Simulation summary

Calculations on Fe₂RuSe₃Te₃ (Pmn2₁) with r2SCAN+rVV10 with the gap of HSE06, with independent particles yield an extinction coefficient k of the film at 365 nm of 2.47 and a film n at 365 nm of 3.98.

With r2SCAN, we obtain for the (11-20) surface of Mg2SiO4 (P-3m1) a γ_surf of 1.62 J/m².